Calculated properties

## film of hexagonal zinc sulfide (10-10) [4H polytype] on Cu2MgSiS4(010)
r2SCAN+rVV10 results
ideal work of separation: 0.56 J m⁻²
shortest film–substrate distance: 2.29 Å
interface dipole: 0.32 eV

## silicon(001)/Ti2Pd3 interface
r2SCAN with HSE06 band edges results
remark: this method failed its lab check
n-type Schottky barrier height: 0.50 eV
p-type Schottky barrier height: 0.62 eV